HfTaSe$_4$ [P2/m], sheet, layer number N = 1; PBE+D3(BJ); mean distance to the nearest neighbour: 2.620 Å; height between the outermost atoms: 3.280 Å; lattice constant a: 3.580 Å; lattice constant b: 6.220 Å